Computed values

| crystal | space group | method | remark | energy of mixing from FeSi4 and MnSi4 in the I4/mmm structure [meV/atom] |
|---|---|---|---|---|
| orthorhombic FeMnSi₈ | Cmmm | HSE12 | doubtful | -0.182 |